MgGa₂Se₂Te₂ (space group C2) | DFT-r2SCAN | ε_s 10
Ga₂AlBN₄ (space group P-42m) | DFT-PBEsol | ε_s 10